Calculated properties

Si dangling bond with three Si back-bonds in the near-interface region of Si(001) covered by HfO₂, 0.7 Å into the Si from interface 2, the lower (001) face of Si against HfO2, total charge 0, reaction: Si-Cl + H2O → Si-OH + HCl
functional: r²SCAN+rVV10
remark: one path at one site in one model; an end point may not be fully relaxed; not checked against measurements
initial-state energy EIS referenced to the isolated neutral passivated dangling bond and H₂O(g): 0.12 eV